DFT results

According to rev-vdW-DF2, the band of the O-H stretch of weakly hydrogen-bonded OH bonded to Si (the higher in wavenumber of 2 such; 3 modes per cell) at the reacting site before the step Al-O-H* + HfCl4 → Al-O-HfCl3* + HCl (earlier: AlMe3 monomer binds at O-H and loses Me as CH4, then H2O replaces the grafted group's Me with OH, releasing CH4 (twice)) on α-cristobalite SiO2(101) with 4.9 single silanols per nm² (1.6 nm² cell) (remark: not checked against measurements) has an infrared intensity (per cell, field normal to the surface) of 67 km/mol.
According to rev-vdW-DF2, the band of the umbrella of SnH3 bonded to Ge (one mode per cell) at the reacting site after the step SnH4(g) → SnH3* + H* (at neighbouring atoms of two dimers in one row (bare Ge and bare Ge)) on clean Si(001)-2×1 (2.4 nm² cell) (remark: not checked against measurements; the product may have lower forms) has an infrared intensity (per cell, field normal to the surface) of 150 km/mol.